Computed values

We ran GGA-PBEsol on Ta3Ru (space group Immm) and found that its average volume per atom is 16 Å^3/atom. When Ta2TiWC2 (space group P3m1) is calculated with GGA-PBEsol, the average volume per atom is 13 Å^3/atom. When HgSiF6 (space group R-3) is calculated with vdW-DF2, the average volume per atom is 13 Å^3/atom. We ran PET-OMat-S (machine-learned potential) on Ag2B2Te2SSe (space group C2) and found that its average volume per atom is 21 Å^3/atom. We ran DFT-LDA on TiV2Ir (space group P4_2/mmc) and found that its average volume per atom is 14 Å^3/atom. We ran HSE on MgBi2F8 (space group C2/m) and found that its average volume per atom is 15 Å^3/atom. When SnGe2N4 (space group Imma) (+0.5% biaxial strain in the (010) plane) is calculated with r²SCAN, the average volume per atom is 11 Å^3/atom. When HfZrS3Se (space group Pm) (+2% axial strain in the [001] direction) is calculated with PET-OMat-S+D3(BJ) (machine-learned potential), the average volume per atom is 23 Å^3/atom. When Y2Ag (space group I4/mcm) is calculated with GGA-PBEsol, the average volume per atom is 26 Å^3/atom. When Ti3Sn (space group I4/mmm) is calculated with HSE, the average volume per atom is 18 Å^3/atom. When SrLaAu4 (space group Cmmm) is calculated with r²SCAN, the average volume per atom is 25 Å^3/atom. When Sc2Se3 (space group Immm) is calculated with DFT-LDA, the average volume per atom is 23 Å^3/atom.